Simulation summary

Q: What does HSE06-D3(BJ)//r²SCAN+rVV10 give for the etch step H2O2(g) → H2O (near the surface, with no covalent bond to it) + O (on the site's own Si and its neighbour Si), with the surface's Si-Si (the named bond) parted (the first reaction of H2O2 near the Si-Si dimer bond of (*Si)2(*SiH)Si(OH)) on (2×1)-reconstructed Si(100) carrying one H on every dimer atom (surface unit cell of 1.18 nm²) (remark: not checked against measurements)?
A: The binding energy of the reactant on the surface before reaction (negative if bound) is -0.37 eV and the reaction energy referenced to the separated reactants is -5.61 eV.